DFT results

r²SCAN run on PbTl2O4 [Fd-3m, No. 227] finished: depth of the electron polaron state below the conduction band minimum = 1.17 eV, self-trapping energy of the electron polaron = 0.28 eV
r²SCAN run on Sc8CN3 [R-3m, No. 166] finished: surface energy γ of the lowest-energy face in its most stable termination = 1.44 J m-2, work function ϕ of the energetically favoured termination of the easiest-to-form crystal face = 4.41 eV
BEEF-vdW, on RPBE's structures run on L21 SnTiCo2 (110) finished: ΔE_ads of H* (DFT, BEEF-vdW) = -0.68 eV, BEEF-vdW-computed energy of adsorption for CH3 = 0.28 eV, ΔE_H* − ΔE_CH3* (BEEF-vdW) = -0.96 eV
r²SCAN run on BiSr2O4 (130) [Pbam, No. 55] finished: E_vac − EF = 4.52 eV
PBEsol run on Mg2Ca3Ba2 [Cmmm, No. 65] finished: total magnetic moment per atom = 0.00 μ_B/atom
HSE06 run on LaAgC2O6 [Pmc21, No. 26] finished: formation enthalpy = -1.89 eV/atom
r²SCAN run on BaGaAlO4 [C2] finished: V/N = 15.4 Å^3/atom
r2SCAN+rVV10 run on TaHg3Cu8Si4Te8Se8 [C2, No. 5] (remark: the magnetic order is undecided) finished: maximum local magnetic moment = 0.61 μ_B, μ_0M_s = 0.00 T, spin polarization ratio at the Fermi energy (absolute value) = 0.00 %, magnetic energy difference ΔE = E_other − EFM (lowest-energy other order) = -3 meV per magnetic atom
r²SCAN run on AlGd3O6 [Cmc21, No. 36] (remark: the magnetic order is undecided) finished: maximum local magnetic moment = 6.86 μ_B, μ_0M_s = 0.60 T, magnetic energy difference ΔE = E_other − EFM (lowest-energy other order) = -3 meV per magnetic atom
HSE06 run on aragonite (CaCO3) finished: theoretical minimum direct energy gap = 6.26 eV, volumetric mass density = 2.91 g/cm³, energy relative to the most stable decomposition products = 21 meV per atom; vs measured: density = 2.95 g/cm³ (aragonite)
r²SCAN run on CoTh5Se4 [I4/m] finished: maximum local magnetic moment = 0.30 μ_B, μ_0M_s = 0.02 T, spin polarization ratio at the Fermi energy (absolute value) = 20 %, magnetic energy difference ΔE = E_other − EFM (lowest-energy other order) = 7 meV per magnetic atom
r²SCAN run on TiZrAs [I4/mmm, No. 139], interstitial oxygen atom (remark: in a cell of 24 atoms) finished: single-atom oxygen binding energy in the host = 4.27 eV, ΔV on adding one O atom = 5.8 Å^3
r²SCAN run on CsCl-type CdHo (211) finished: surface energy = 1.19 J m-2
r²SCAN run on Mg3Au2Cd [P-3m1] finished: total magnetic moment per atom = 0.00 μ_B/atom
r²SCAN run on orthorhombic KClO4 (210) finished: valence band maximum below the vacuum level = 7.80 eV
G0W0 from r2SCAN run on TiGa4O8 [C2/m, No. 12], start: r²SCAN finished: minimum direct band gap Eg (G0W0 on r2SCAN) = 4.88 eV, lowest direct bandgap relative to the fundamental bandgap (one-shot GW from r2SCAN) = 0.02 eV